Calculated properties

compound; symmetry; case; theory; electron effective mass m* [m_e]
GeF2 (germanium difluoride); Pnma, #62; biaxial ε∥ = +0.75%, (001) plane; revPBE+D3(BJ); 1.05